Computed values

Task: estimate the rev-vdW-DF2 result for CH adsorbed on Rh(111) precovered with 4.0 I per nm² (1.01 nm² cell).
Answer: shortest C–Rh bond length between adsorbate and surface 1.95 Å and r(C–H) within the adsorbate 1.10 Å